DFT results

[GGA-PBEsol] ordered Cs0.75Rb0.25F2 (space group Immm): atomic volume = 19.9 A^3/atom
[PET-OMat-S (machine-learned potential)] RuVTiSi2 (space group Pmc2_1): atomic volume = 14.1 A^3/atom
[EAM (force field)] Ni2Fe7 (space group P-3m1): atomic volume = 11.2 A^3/atom
[r²SCAN] AgLuTe2 (space group P-42_1m): atomic volume = 28.7 A^3/atom
[PET-OMat-S+D3(BJ) (machine-learned potential)] Cd2HgSSe2 (space group P1): atomic volume = 27.7 A^3/atom
[GGA-PBEsol] Zn2AuY3 (space group P-3m1): atomic volume = 22.0 A^3/atom
[GGA-PBEsol] Sn4Cd4Se5STe2 (space group I4mm): atomic volume = 25.1 A^3/atom
[r²SCAN] Sn4InAlMn6Zr (space group P-6m2): atomic volume = 18.6 A^3/atom